When Cd_In (site 1 of 2) in PtPd12In3 [P4/mmm] (1 in 6) is calculated with DFT (r2SCAN), the a is 3.960 Å, the c is 16.01 Å, the mean distance between the dopant and its 12 nearest neighbours is 2.829 Å and the relative change in volume per atom is -0.064 %.

When barium oxide (BaO) [P42/mnm] is calculated with hybrid DFT (HSE06) (remark: doubtful: two programs disagree under PBEsol), the a is 7.069 Å.

When Bi substituting for Hf in HfSnSe2Te2 [P-3m1] (1 in 4) is calculated with r2SCAN+D3(BJ), the a is 3.938 Å, the c is 12.97 Å, the mean distance between the dopant and its 6 nearest neighbours is 3.031 Å and the relative change in volume per atom is 2.273 %.

When Lu_Bi in skippenite (Bi2Se2Te) (1 in 14) is calculated with rVV10, the a is 4.316 Å, the c is 29.68 Å, the mean distance between the dopant and its 6 nearest neighbours is 2.980 Å and the relative change in volume per atom is -0.476 %.

We ran DFT (r2SCAN) on CoMn2TiO6 [R3] and found that its a is 5.010 Å and its c is 13.93 Å.

We ran DFT (r2SCAN) on Zr5BSn3 [P63/mcm] and found that its a is 8.551 Å and its c is 5.830 Å.

We ran DFT (PBEsol) on Na_Mo (site 1 of 2) in molybdenum mononitride (MoN) [P31c] (1 in 16) and found that its a is 5.701 Å, its c is 5.597 Å, its mean distance between the dopant and its 6 nearest neighbours is 2.209 Å and its relative change in volume per atom is 0.194 %.

We ran DFT (r2SCAN) on Sn_Pt in fct CoPt (1 in 16) and found that its a is 2.685 Å, its c is 3.748 Å, its mean distance between the dopant and its 12 nearest neighbours is 2.736 Å and its relative change in volume per atom is 1.254 %.